Formula; Space group; Theory; Result
In2MoO4(TeO3)2; P21/c; r2SCAN+rVV10; effective mass of electrons 1.50 mₑ
monoclinic Cu2NiAlS4; No. 5; r2SCAN; mean atomic volume 17.8 Å^3/atom